Calculated properties

We ran r²SCAN on NiGa4Al5 (P4/mmm) and found that its formation enthalpy is 0.0 eV per atom.
We ran r2SCAN+rVV10 on orthorhombic Ag2SiSeS2 (Cmc2_1) and found that its formation enthalpy is -0.4 eV per atom.
We ran r²SCAN on tetragonal Au9RhHo5 (I4mm) (remark: 4f moments left out) and found that its magnetic moment per atom is 0.0 μB/atom.
When Nb2CH (P3m1) is calculated with r²SCAN, the shear modulus G is 113 GPa and the elastic modulus (E) is 291 GPa.
We ran r²SCAN on tetragonal Re3W6Ti (P4/mmm) and found that its ratio of the two largest principal plasma energies (smaller/larger) is 1, its flat-surface absorptance averaged over the solar spectrum is 36 %, its visible light transmittance of a film 10 nm thick is 22 %, its plasmonic figure of merit −ε′/ε″ at 633 nm is 0.00, its reflectivity at 633 nm is 52 % and its reflectance difference between polarizations at 633 nm is 4 points.
We ran r²SCAN on tetragonal CuNbHf (P4/nmm) and found that its formation enthalpy is -0.1 eV per atom.
When rhombohedral PtBa4 (R-3m) (start: r²SCAN) is calculated with G0W0 from r2SCAN, the excited-electron lifetime at 2 eV from one-shot GW is 2.5 fs, the λ_IMFP of electrons at an energy of 2 eV (G0W0) is 0.5 nm, the G0W0 hole lifetime at 2 eV is 1.8 fs, the hole IMFP at 2 eV (G0W0) is 0.6 nm and the λ_IMFP of electrons at an energy of 5 eV (G0W0) is 0.3 nm.
When orthorhombic Sn3Te2Se (Cmc2_1) is calculated with r2SCAN+rVV10, the formation enthalpy is -0.3 eV per atom.
When cubic Ir2MnSe4 (Fd-3m) is calculated with r2SCAN, Reuss's bound at 300 K, the bulk modulus (Reuss bound) at 300 K calculated with r²SCAN is 92.0 GPa.
When orthorhombic tin(II) tungstate is calculated with strained cells' stresses (r2SCAN), the longitudinal elastic stiffness given to AMSET is 140 GPa.
We ran r2SCAN+rVV10 on orthorhombic GaZnBa4N4 (Cmmm) and found that its average volume per atom is 22 A^3/atom.
When hexagonal SnLu2N (P6_3/mmc) is calculated with PBEsol, the shear modulus G is 74 GPa and the elastic modulus (E) is 181 GPa.
We ran r²SCAN on Mn2ZrAl (Fm-3m) and found that its maximum local moment m_max is 3.37 μ_B, its saturation magnetic polarisation Js is 1.03 T, its abs((N_↑ − N_↓)/(N_↑ + N_↓)) at EF is 26 % and its ferromagnetic stabilization energy relative to the lowest competing magnetic order is 55 meV per magnetic atom.
We ran r²SCAN on rhombohedral CoScB2O6 (R-3) (temperature: 300) and found that its c-axis lattice thermal conductivity at 300 K from the Boltzmann transport equation with r2SCAN is 20.47 W/mK and its r2SCAN-calculated κph/CLTE at T = 300 K is 5.44 MW/m.
We ran r²SCAN on orthorhombic SnAlMoNb4Ti (Pmm2) and found that its compression modulus is 166 GPa.
When the (111) facet of orthorhombic Bi4Ti3O12 (BIT) (Aea2) is calculated with r²SCAN, the surface formation energy is 0.9 J m⁻².